DFT-HSE06 predicts that the (100) face of indium gallium nitride (InGa5N6) (C2) (14.6 Å film) has a VBM depth below vacuum of 6.41 eV.
DFT (LDA) gives an atomically thin sheet of Sb2SeTe2 (C2/m) (2 layers) a VBM depth below vacuum of 4.96 eV.